DFT results

compound	space group	system	experimental value	theory	remark	result
Ta2O5	Pmmn	-	Ta2O5 (phase not stated): formation enthalpy = -486 kcal/mol, or -3.011 eV/atom (298 K)	GGA-PBEsol	-	formation energy -2.88 eV per atom
cassiterite (SnO2)	-	(100) face, 9.5 Å film	-	PBE+D3(BJ)	doubtful: it includes the strain energy of another functional's geometry	surface formation energy 1.46 J/m^2
NbZrTa2HfC5	Imm2, orthorhombic	(010) face, 9.0 Å film	-	r²SCAN	-	vacuum work function 3.44 eV
Sc4YN5	C2/m, monoclinic	-	-	HSE06	-	calculated band-gap energy 0.97 eV
BiSbMnFeO6	R3, rhombohedral	-	-	GGA-PBEsol	-	magnetic moment 0.70 μB per atom
ordered Ba0.5Sr1.5ZrSnO6	I4mm, tetragonal	-	-	r²SCAN	-	formation energy -3.01 eV per atom
Al3InN4	P-43m	Ga substituting for In, 1 in 4	-	GGA-PBE	-	lattice constant a 4.527 Å; mean dopant-site bond length (CN = 4) 1.973 Å; ΔV_atom/V_atom -1.994 %
LiTi2O4	Imm2	-	-	PBE+U	-	DOS within ~0.4 eV of EF 0.203 states/eV per atom
NaS2	I-42d	(110) surface, 6.9 Å film	-	GGA-PBE	-	mean nearest-neighbour (NN) spacing 2.312 Å; film thickness (nucleus to nucleus) 6.747 Å; shortest interatomic distance 2.063 Å
ferroelectric NbLiO3	-	(11-20) face, 5.2 Å film	-	vdW-DF2	-	VBM depth below vacuum 7.05 eV
InGa2As3	Imm2	(010) surface, 12.2 Å film	-	SevenNet-0+D3(BJ) (machine-learned potential)	-	surface formation energy 0.72 J/m^2
BiLa4Sb	I4mm, tetragonal	neutral missing Sb atom, 30-atom cell	-	GGA-PBE	-	DOS within ~0.4 eV of EF 1.344 states/eV per atom
ordered In0.75Ga0.25As	P1, triclinic	neutral antisite As on the In sublattice (site 1 of 3), 32-atom cell, from the pure elements	-	GGA-PBE	doubtful: it includes the strain energy of another functional's geometry	defect formation enthalpy ΔHf 1.42 eV
Mg2GeO2Se2	Cm, monoclinic	-	-	GGA-PBEsol	-	atomic volume 20.0 Å3/atom
Cd3Nb	Pm-3m, cubic	(111) face, 12.2 Å film	-	GGA-PBE	-	calculated band-gap energy 0.00 eV
AgSO3F	C2/m, monoclinic	nanosheet, 2 layers	-	SevenNet-l3i5+D3(BJ) (machine-learned potential)	-	cleavage energy 0.35 J/m^2
B11 TiAg	P4/nmm	-	-	LDA	-	DOS within ~0.2 eV of EF 0.476 states/eV per atom; average vF 3.806 10⁵ m/s
MoAs2	I4/mmm	(100) surface, 8.4 Å film	-	GGA-PBE	doubtful: it includes the strain energy of another functional's geometry	surface formation energy 0.81 J/m^2
SrNi2As2	I4/mmm	-	-	GGA-PBE	-	formation energy -0.66 eV per atom
B6P	R-3m, rhombohedral	-	band gap = 3.4 eV (rhombohedral, 298 K, indirect)	PBEsol+D3(BJ)	-	calculated largest energy gap near the Fermi level 2.391 eV; calculated electronic gap between occupied and empty levels 2.391 eV
ordered Ga0.25Al0.75P0.25As0.75	Pm, monoclinic	neutral missing Al atom (next to 4 As), 32-atom cell	-	GGA-PBEsol	doubtful	total magnetization of the cell 0.240 μB; highest spin moment of any atom 0.044 μB
chalcopyrite CuGaSe2	I-42d	(110) surface, 4.0 Å film	-	LDA	doubtful: it includes the strain energy of another functional's geometry	surface formation energy 0.53 J/m^2
MgCdSn2P4	I-4	Sb substituting for Cd, 1 in 4	-	GGA-PBEsol	-	lattice constant a 5.955 Å; c 11.49 Å; mean dopant-site bond length (CN = 4) 2.697 Å; ΔV_atom/V_atom 2.148 %
PbZrS3	Pnma	-	-	HSE06@PBE	-	calculated min. direct gap 1.872 eV